Within r2SCAN+rVV10, C3H9IN6O (P-1, triclinic) is found to have an electron mass (at 13° from [1−10]) of 3.2 m_e and an electron mass (at 10° from [110]) of 7.8 m_e.
ZnMnSe2 (R3m, rhombohedral) was studied in DFT (r2SCAN), where its electron mass (in the ab plane) equals 0.18 m_e and its electron mass (along c) equals 0.28 m_e.